{"formula": "Pb2OF2", "sg": "P42/nmc, tetragonal", "xc": "r2SCAN", "formation energy per atom [eV atom⁻¹]": -2.0}
{"formula": "NbScO4", "sg": "Cmcm, orthorhombic", "xc": "r2SCAN", "formation energy per atom [eV atom⁻¹]": -3.3}
{"formula": "Ti3ZrN", "sg": "Cmcm, orthorhombic", "xc": "r2SCAN", "formation energy per atom [eV atom⁻¹]": -0.8}
{"formula": "In4CdSb4S", "sg": "R3m, rhombohedral", "xc": "HSE06+D3", "formation energy per atom [eV atom⁻¹]": -0.2}
{"formula": "NaAlTe2", "sg": "I4/mcm", "xc": "B3LYP", "formation energy per atom [eV atom⁻¹]": -0.9}
{"formula": "ThHf2N4", "sg": "Cmcm", "xc": "r2SCAN+rVV10", "formation energy per atom [eV atom⁻¹]": -2.0}
{"formula": "Pt3Co2", "sg": "I4/mmm, tetragonal", "xc": "r2SCAN", "formation energy per atom [eV atom⁻¹]": -0.1}
{"formula": "Pt4B", "sg": "P4/nmm, tetragonal", "xc": "r2SCAN", "formation energy per atom [eV atom⁻¹]": -0.1}
{"formula": "Cs3GeTe3", "sg": "C2/c, monoclinic", "xc": "r2SCAN", "formation energy per atom [eV atom⁻¹]": -1.0}
{"formula": "SnAu2Y2", "sg": "P42/mnm, tetragonal", "xc": "r2SCAN", "formation energy per atom [eV atom⁻¹]": -0.9}
{"formula": "SnFe5", "sg": "P-3m1, trigonal", "xc": "r2SCAN+rVV10", "formation energy per atom [eV atom⁻¹]": 0.0}
{"formula": "AlCsS2", "sg": "C2/c, monoclinic", "xc": "r2SCAN+rVV10", "formation energy per atom [eV atom⁻¹]": -1.6}
{"formula": "TiV6Mo5", "sg": "P3m1", "xc": "r2SCAN", "formation energy per atom [eV atom⁻¹]": -0.1}
{"formula": "Rb3Au4", "sg": "Cmcm", "xc": "r2SCAN+rVV10", "formation energy per atom [eV atom⁻¹]": -0.3}
{"formula": "K2ZnGe2O6", "sg": "C2221", "xc": "r2SCAN", "formation energy per atom [eV atom⁻¹]": -1.9}
{"formula": "Bi3In5", "sg": "I4/mcm, tetragonal", "xc": "r2SCAN", "formation energy per atom [eV atom⁻¹]": 0.0}
{"formula": "In2SbTe", "sg": "P4/mmm, tetragonal", "xc": "r2SCAN", "formation energy per atom [eV atom⁻¹]": -0.2}
{"formula": "Ag2GeTeS2", "sg": "Imm2, orthorhombic", "xc": "r2SCAN", "formation energy per atom [eV atom⁻¹]": -0.2}
{"formula": "Ba2GeSe", "sg": "Cmcm, orthorhombic", "xc": "r2SCAN", "formation energy per atom [eV atom⁻¹]": -1.5}
{"formula": "SnMg2SiN4", "sg": "I-4, tetragonal", "xc": "r2SCAN", "formation energy per atom [eV atom⁻¹]": -0.9}
{"formula": "CuPt-ordered Ga2AsP", "xc": "r2SCAN+rVV10", "formation energy per atom [eV atom⁻¹]": -0.5}
{"formula": "IrCaSi3", "sg": "I4mm, tetragonal", "xc": "r2SCAN", "formation energy per atom [eV atom⁻¹]": -0.7}
{"formula": "Fe6Ge5", "sg": "C2/m", "xc": "r2SCAN", "formation energy per atom [eV atom⁻¹]": 0.0}
{"formula": "Fe3AlSi2", "sg": "P4/mmm", "xc": "r2SCAN", "formation energy per atom [eV atom⁻¹]": -0.3}